Computed values

Calculations on the (10-11) facet of TiNi6Ge6 [P6/mmm] (3.8 Å film) with GGA-PBEsol yield a WF of 4.7 eV. Calculations on ilmenite-type ZnGeO3 with GGA-PBEsol yield an elastic constant C44 of 26.13 GPa, a Poisson's ratio (Voigt–Reuss–Hill average) of 0.363, a longitudinal wave velocity of the polycrystalline aggregate of 6.467 km s⁻¹, a polycrystalline shear wave velocity of 2.995 km s⁻¹ and an elastic Debye temperature θ_D of 467.5 K.